formula & symmetry & method & onset of direct absorption at 1 per μm [eV] & calculated onset above band gap [eV] & onset of direct absorption at 10 per μm [eV] & direct absorption at 589 nm [per μm] & efficiency of an ideal solar cell 0.5 μm thick by direct absorption [%] \\
\hline
ordered CeI₀.₅Cl₂.₅ & Pm & r2SCAN+U shifted to the HSE06 gap & 4.38 & 0.15 & 5.89 & 0.00 & 0.0 \\
CuSeO4 & P21/m & r2SCAN shifted to the HSE06 gap & 3.87 & 0.06 & 3.93 & 0.00 & 0.1 \\
C₇H₉NO₄S & P1̄ & r2SCAN+rVV10 shifted to the HSE06 gap & 4.76 & 0.08 & 4.88 & 0.00 & 0.0 \\
Li₄OCl₂ & I4/mmm & r2SCAN shifted to the HSE06 gap & 7.12 & 0.42 & 7.22 & 0.00 & 0.0 \\
ZrGeO₄ & I4₁/amd & r2SCAN shifted to the HSE06 gap & 6.51 & 0.20 & 6.89 & 0.00 & 0.0 \\
Li4Co5SnO12 & C2/m & r2SCAN+U shifted to the HSE06 gap & 2.81 & 0.00 & 3.00 & 0.00 & 7.0 \\
Cs₄Ca₃F₁₀ & I4/mmm & r2SCAN shifted to the HSE06 gap & 8.60 & 0.20 & 9.64 & 0.00 & 0.0 \\
UTiNb₂O₁₀ & Fddd & r2SCAN shifted to the HSE06 gap & 4.22 & 0.10 & 4.67 & 0.00 & 0.0 \\
GeTe2O6 & C2/c & r2SCAN shifted to the HSE06 gap & 4.89 & 0.14 & 5.11 & 0.00 & 0.0 \\
Ba₃CdSi₂O₈ & P3̄m1 & r2SCAN shifted to the HSE06 gap & 6.17 & 0.61 & 6.68 & 0.00 & 0.0 \\
Al₂TeSe₂ & I4₁md & r2SCAN+rVV10 shifted to the HSE06 gap & 3.44 & 0.15 & 3.62 & 0.00 & 1.5 \\
AcFeHfO₅ & C2/c & r2SCAN+U shifted to the HSE06 gap & 4.51 & 0.09 & 4.91 & 0.00 & 0.0 \\